First-principles data

Q: What does r2SCAN on r2SCAN+rVV10 geometries give for a surface Cu atom (bonded to 9 Cu, and to Zr of the adsorbate; 0.3 Å below the adsorbate-free surface's top heavy atom) beside intact adsorbed ZrCl4 on bare Cu(111) (coverage 1.14 per nm²)?
A: The ground-state Bader charge of Cu is -0.39 e and the Bader charge of Cu with the core hole (hole charge included) is 0.06 e.